| Compound | System | Functional | Remark | Result |
|---|---|---|---|---|
| 180° wall with an (110) wall plane in the polar o-phase (Pca2_1) of Hf0.5Zr0.5O2 | with the tetragonal pattern reversed and the polar layers in register, cations ordered in planes that alternate along c | r²SCAN+rVV10 | not checked against measurements | domain wall energy 163.5 mJ/m²; barrier for the whole wall to move one step with oxygen crossing the cation plane 46.4 mJ/m²; field that removes the barrier for the whole wall to move at 0 K (with oxygen crossing the cation plane) 5.4 MV/cm; polarization change across the domain wall, with oxygen crossing the cation plane 134.4 μC/cm²; expansion perpendicular to the domain wall -7 pm |
| 180° wall with an (100) wall plane in the polar o-phase (Pca2_1) of HfO2 | tetragonal distortion pattern preserved, polar layers aligned, strain perpendicular to the polar axis of +3% along a and 0% along b | PBEsol | not checked against measurements | domain wall energy 230.8 mJ/m²; domain-wall migration barrier for a one-step shift of the whole wall, with O staying in its cation tetrahedron 127.0 mJ/m²; polarisation change across the wall, with oxygen remaining in its cation tetrahedron 95.0 μC/cm² |
| the 180° domain wall on (21-30) in wurtzite GaN | an IDB* with a kink every 2½ cells, whose step moves those kinks, at +3% biaxial strain across the polar axis | LDA on r²SCAN+rVV10 geometries | not checked against measurements | domain wall energy 327.3 mJ/m²; energy barrier for domain-wall motion by one step, per unit area 170.1 mJ/m² |
| (10-10)-plane 180° domain wall of wz-Ga0.833In0.167N | zigzag inversion domain wall IDB*, one random distribution of the alloying elements, 216 sites in the model | LDA on r²SCAN+rVV10 geometries | not checked against measurements | domain wall energy 316 mJ/m²; mean DW migration barrier, planar wall, per step 564 mJ/m² |